Computed values

Crystal  Symmetry  Theory  Result
CoNi12Sb3  P4/mmm  r2SCAN  bulk resistivity times mean free path along the axis where the product is largest 24.7 ×10⁻¹⁶ Ω m²; charge-current spin polarization P$_{j}$ 41 %
Nb6GeSb  Pm-3  r2SCAN  ε$_{1}$ at 633 nm 3.0; imaginary part of the dielectric function at 633 nm 27
Co$_{2}$NiPd$_{6}$  C2/m, no. 12  r2SCAN  closest Co–Co contact distance 2.54 Å; distance between the nearest nickel and palladium atoms 2.56 Å; distance between the nearest cobalt and palladium atoms 2.59 Å
Zr$_{6}$Rh$_{7}$Ga$_{16}$  Fm$\bar{3}$m, no. 225  r2SCAN  unscreened Drude plasma energy 2.31 eV; α$_{s}$ (opaque sample) 46 %; T$_{lum}$ (film thickness 10 nm) 21 %; interband ε$_{2}$ averaged over 800–2500 nm 30
Pr$_{6}$MoO$_{12}$  R$\bar{3}$, no. 148  r2SCAN  distance between the nearest molybdenum and oxygen atoms 1.95 Å; distance between the nearest praseodymium and oxygen atoms 2.32 Å
LaSn2Se4  Cmcm  r2SCAN+rVV10  ε″ (interband, 0.5 eV) 12; ε″ (interband, 0.75 eV) 6.1; ε″ (interband, 1 eV) 2.5; ε″ (interband, 1.25 eV) 1.3; ε″ (interband, 1.5 eV) 1.4; ε″ (interband, 2 eV) 7.8
W$_{2}$Mo  Fmmm, no. 69  r2SCAN  calculated energy gap 0.0 eV
K2Mg2BiSb  P4mm  r2SCAN shifted to the HSE06 gap + SOC  n$_{o}$(589 nm) 3.57; refractive index n in the crystallographic c direction at λ = 589 nm 3.39
Ti$_{2}$NbSi$_{2}$  P4/mbm, no. 127  r2SCAN  formation energy -0.8 eV/atom
URe$_{2}$  Cmcm, no. 63  r2SCAN  volume-specific absorption cross-section σ$_{abs}$/V of a small sphere in H₂O (400–700 nm) 9.0 μm²/μm³; volume-specific absorption cross-section σ$_{abs}$/V of a small sphere in H₂O (700–1350 nm) 2.8 μm²/μm³
AmMg3P3  P63/mmc  r2SCAN  n(Am 6d) per atom summed over filled states 2.2; n(Am 5f) per atom summed over filled states 6.5; centroid of the occupied Am 5f PDOS (E$_{F}$ = 0) -0.69 eV; n(P 3p) per atom summed over filled states 4.5; centroid of the occupied P 3p PDOS (E$_{F}$ = 0) -2.09 eV
LaRu$_{2}$GeN  Cmcm, no. 63  r2SCAN  λ at the reflectance dip 550 nm; reflectivity at the dip 50 %